Simulation summary

With vdW-DF-cx, we obtain for the (100) surface of Ta4WC5 [C2/m] (9.0 Å film) an electronic DOS in a window of about ±0.2 eV centered on the Fermi energy of 0.399 states/eV per atom.